Computed values

1. slab model of the monoclinic Hf0.5Zr0.5O2 (110) surface (P21/c, free-standing, 8 cation layers), Hf/Zr in alternate layers, double-sided adsorption, 3 NH3 per side, cell area 38 Å²: r2SCAN+rVV10 (remark: not checked against measurements; some molecules are loosely bound and turn easily; sensitive to the arrangement of H) mean Bader charge of O bound to 3 cations (at the face with the lower vacuum level) -1.31 e, mean bond length of OH bound to 1 cation (at the face with the lower vacuum level) 2.04 Å, mean Bader charge of OH bound to 1 cation (at the face with the lower vacuum level) -0.71 e